Q: What does r2SCAN give for a substrate-free layer, 0.66 nm thick, parallel to the (111) plane of cubic rhodium metal (space group Fm3̄m, cubic) (3 atomic layers, with 8 N atoms/nm² adsorbed in an ordered layer on the top face) (remark: magnetic here, unlike the bulk, perhaps spuriously; the adsorbed layer is unstable against desorbing as molecules)?
A: The geometry-optimised interlayer separation (layers 1 and 2 from the top) is 2.258 Å and the geometry-optimised interlayer separation (layers 2 and 3 from the top) is 2.146 Å.

Task: estimate the r2SCAN result for a substrate-free layer, 0.49 nm thick, parallel to the (112̄0) plane of hexagonal molybdenum phosphide (space group P6̄m2, hexagonal) (3 atomic layers).
Answer: geometry-optimised interlayer separation (layers 1 and 2 from the top) 1.515 Å and geometry-optimised interlayer separation (layers 2 and 3 from the top) 1.515 Å

Task: estimate the r2SCAN result for a substrate-free layer, 2.96 nm thick, parallel to the (100) plane of cubic titanium mononitride (space group Fm3̄m, cubic) (14 atomic layers).
Answer: geometry-optimised interlayer separation (layers 1 and 2 from the top) 2.092 Å, geometry-optimised interlayer separation (layers 2 and 3 from the top) 2.117 Å and geometry-optimised interlayer separation (layers 3 and 4 from the top) 2.126 Å

Q: What does r2SCAN give for a substrate-free layer, 0.76 nm thick, parallel to the (110) plane of cubic copper (space group Fm3̄m, cubic) (6 atomic layers, with 5.5 Cl atoms/nm² adsorbed in an ordered layer on the top face)?
A: The geometry-optimised interlayer separation (layers 1 and 2 from the top) is 1.256 Å, the geometry-optimised interlayer separation (layers 2 and 3 from the top) is 1.235 Å and the geometry-optimised interlayer separation (layers 3 and 4 from the top) is 1.281 Å.

Task: estimate the r2SCAN result for a free-standing 1.16 nm thick (100) film of Ir (space group Fm-3m) (6 atomic layers, with 6.7 N atoms/nm² adsorbed in an ordered layer on the top face) (remark: the adsorbed layer is unstable against desorbing as molecules).
Answer: geometry-optimised interlayer separation (layers 1 and 2 from the top) 1.996 Å, geometry-optimised interlayer separation (layers 2 and 3 from the top) 1.879 Å and geometry-optimised interlayer separation (layers 3 and 4 from the top) 1.948 Å

Q: What does r2SCAN give for a free-standing 0.77 nm thick (100) film of NiSi (space group Pnma) (12 atomic layers, both faces Si-terminated and cut 0.87 Å above the next Ni layer, with 5.4 Cl atoms/nm² adsorbed in an ordered layer on the top face)?
A: The geometry-optimised interlayer separation (layers 1 and 2 from the top) is 0.738 Å, the geometry-optimised interlayer separation (layers 2 and 3 from the top) is 0.139 Å and the geometry-optimised interlayer separation (layers 3 and 4 from the top) is 0.795 Å.

Task: estimate the r2SCAN result for a free-standing 1.18 nm thick (001) film of NbAs (space group I41md) (8 atomic layers, unlike faces with the top one Nb-terminated) (remark: magnetic here, unlike the bulk, perhaps spuriously).
Answer: geometry-optimised interlayer separation (layers 1 and 2 from the top) 0.762 Å, geometry-optimised interlayer separation (layers 2 and 3 from the top) 2.009 Å and geometry-optimised interlayer separation (layers 3 and 4 from the top) 0.988 Å

Task: estimate the r2SCAN result for a free-standing 1.23 nm thick (111) film of CoSi2 (space group Fm-3m) (12 atomic layers, both faces Si-terminated and cut 0.77 Å above the next Co layer, with 8.2 N atoms/nm² adsorbed in an ordered layer on the top face) (remark: the adsorbed layer is unstable against desorbing as molecules).
Answer: geometry-optimised interlayer separation (layers 1 and 2 from the top) 0.996 Å, geometry-optimised interlayer separation (layers 2 and 3 from the top) 0.769 Å and geometry-optimised interlayer separation (layers 3 and 4 from the top) 1.511 Å

Q: What does r2SCAN give for a substrate-free layer, 1.1 nm thick, parallel to the (100) plane of cubic molybdenum (space group Im3̄m, cubic) (7 atomic layers, with 10.1 N atoms/nm² adsorbed in an ordered layer on the top face) (remark: magnetic here, unlike the bulk, perhaps spuriously)?
A: The geometry-optimised interlayer separation (layers 1 and 2 from the top) is 1.788 Å, the geometry-optimised interlayer separation (layers 2 and 3 from the top) is 1.528 Å and the geometry-optimised interlayer separation (layers 3 and 4 from the top) is 1.603 Å.

Task: estimate the r2SCAN result for a free-standing 0.4 nm thick (100) film of Al (space group Fm-3m) (2 atomic layers).
Answer: geometry-optimised interlayer separation (layers 1 and 2 from the top) 2.048 Å

Q: What does r2SCAN give for a free-standing 0.68 nm thick (110) film of MoSi2 (space group I4/mmm) (3 atomic layers, with 5.6 Cl atoms/nm² adsorbed in an ordered layer on the top face)?
A: The geometry-optimised interlayer separation (layers 1 and 2 from the top) is 2.244 Å and the geometry-optimised interlayer separation (layers 2 and 3 from the top) is 2.230 Å.

Q: What does r2SCAN give for a substrate-free layer, 0.23 nm thick, parallel to the (101̄0) plane of hexagonal ruthenium metal (space group P6₃/mmc, hexagonal) (2 atomic layers, both faces Ru-terminated and cut 0.78 Å above the next layer) (remark: the relaxation wasn't fully converged; magnetic here, unlike the bulk, perhaps spuriously)?
A: The geometry-optimised interlayer separation (layers 1 and 2 from the top) is 0.655 Å.

Q: What does r2SCAN give for a substrate-free layer, 1.24 nm thick, parallel to the (110) plane of cubic ruthenium monosilicide (space group Pm3̄m, cubic) (6 atomic layers)?
A: The geometry-optimised interlayer separation (layers 1 and 2 from the top) is 2.040 Å, the geometry-optimised interlayer separation (layers 2 and 3 from the top) is 2.060 Å and the geometry-optimised interlayer separation (layers 3 and 4 from the top) is 2.051 Å.

Task: estimate the r2SCAN result for a substrate-free layer, 0.42 nm thick, parallel to the (0001) plane of hexagonal vanadium disilicide (space group P6₂22, hexagonal) (2 atomic layers) (remark: magnetic here, unlike the bulk, perhaps spuriously).
Answer: geometry-optimised interlayer separation (layers 1 and 2 from the top) 2.129 Å

Q: What does r2SCAN give for a substrate-free layer, 3.03 nm thick, parallel to the (111) plane of cubic Ir-Al compound IrAl (space group Pm3̄m, cubic) (35 atomic layers, both faces Al-terminated)?
A: The geometry-optimised interlayer separation (layers 1 and 2 from the top) is 0.873 Å, the geometry-optimised interlayer separation (layers 2 and 3 from the top) is 0.577 Å and the geometry-optimised interlayer separation (layers 3 and 4 from the top) is 1.161 Å.

Q: What does r2SCAN give for a substrate-free layer, 0.68 nm thick, parallel to the (100) plane of cubic Mo-Al compound Mo₃Al (space group Pm3̄n, cubic) (5 atomic layers, both faces Al/Mo-terminated) (remark: magnetic here, unlike the bulk, perhaps spuriously)?
A: The geometry-optimised interlayer separation (layers 1 and 2 from the top) is 1.064 Å, the geometry-optimised interlayer separation (layers 2 and 3 from the top) is 1.313 Å and the geometry-optimised interlayer separation (layers 3 and 4 from the top) is 1.313 Å.

Task: estimate the PBEsol result for a substrate-free layer, 1.8 nm thick, parallel to the (110) plane of cubic cobalt aluminide (space group Pm3̄m, cubic) (9 atomic layers).
Answer: geometry-optimised interlayer separation (layers 1 and 2 from the top) 2.013 Å, geometry-optimised interlayer separation (layers 2 and 3 from the top) 1.991 Å and geometry-optimised interlayer separation (layers 3 and 4 from the top) 1.996 Å

Q: What does r2SCAN give for a free-standing 1.82 nm thick (110) film of NiAl (space group Pm-3m) (9 atomic layers, with 8.6 H atoms/nm² adsorbed in an ordered layer on the top face)?
A: The geometry-optimised interlayer separation (layers 1 and 2 from the top) is 2.011 Å, the geometry-optimised interlayer separation (layers 2 and 3 from the top) is 2.044 Å and the geometry-optimised interlayer separation (layers 3 and 4 from the top) is 2.022 Å.

Task: estimate the r2SCAN result for a substrate-free layer, 0.71 nm thick, parallel to the (111) plane of cubic scandium trialuminide (space group Pm3̄m, cubic) (3 atomic layers, with 3.5 N atoms/nm² adsorbed in an ordered layer on the top face).
Answer: geometry-optimised interlayer separation (layers 1 and 2 from the top) 2.506 Å and geometry-optimised interlayer separation (layers 2 and 3 from the top) 2.420 Å

Task: estimate the r2SCAN result for a substrate-free layer, 1.07 nm thick, parallel to the (001) plane of orthorhombic titanium disilicide (space group Fddd, orthorhombic) (with a the shortest axis and c the longest, 5 atomic layers, with 5.1 H atoms/nm² adsorbed in an ordered layer on the top face).
Answer: geometry-optimised interlayer separation (layers 1 and 2 from the top) 2.133 Å, geometry-optimised interlayer separation (layers 2 and 3 from the top) 2.137 Å and geometry-optimised interlayer separation (layers 3 and 4 from the top) 2.145 Å